Simulation summary

FeSi-type cobalt monosilicide, Pt_Co defect, 1-in-16 replacement by GGA-PBE => unit-cell edge length a 4.461 Å, average of the 13 shortest interatomic distances from the doping site 2.616 Å, volume change per atom 2.109 %
ordered Cd0.5Hg0.5S (space group #115) by r²SCAN => unit-cell edge length a 4.185 Å, lattice parameter c 5.892 Å
Al2ScGa3N6 (space group #157) by GGA-PBEsol => unit-cell edge length a 5.582 Å, lattice parameter c 5.103 Å, mass density 4.729 g/cm³, mean nearest-neighbour (NN) spacing 1.927 Å, min. internuclear distance 1.880 Å
ZnCd2STe2 (space group #156) by GGA-PBEsol => unit-cell edge length a 4.321 Å, lattice parameter c 10.62 Å, mass density 5.586 g/cm³, mean nearest-neighbour (NN) spacing 2.579 Å, min. internuclear distance 2.509 Å
L10 NiCo, Fe_Ni defect, dopant: Fe, 6.25% by GGA-PBEsol => unit-cell edge length a 2.429 Å, lattice parameter c 3.528 Å, average of the 12 shortest interatomic distances from the doping site 2.457 Å, volume change per atom 0.369 %
AlN (space group F-43m) by GGA-PBEsol => unit-cell edge length a 4.378 Å, mass density 3.245 g/cm³, mean nearest-neighbour (NN) spacing 1.896 Å, mean nearest-neighbour (NN) distance of aluminum for a coordination number of 4 1.896 Å [lab value: a = 4.38 Å (zincblende, 298 K); AlN (hexagonal, P63mc): density = 3.26 g/cm³ (theoretical)]
ordered In0.75Ga0.25P0.125As0.875 (space group #6), Si_Ga defect (next to 3 As and 1 P), 1-in-4 replacement by r²SCAN => unit-cell edge length a 5.903 Å, cell length b 4.279 Å, lattice parameter c 16.89 Å, average of the 4 shortest interatomic distances from the doping site 2.411 Å, volume change per atom 0.120 %
Sn2TiSSe5 (space group #8) by PBE+D3(BJ) => unit-cell edge length a 13.31 Å, cell length b 3.695 Å, lattice parameter c 8.868 Å, mass density 5.562 g/cm³, mean nearest-neighbour (NN) spacing 2.601 Å, ∠(a, c) of the conventional cell 102.8 deg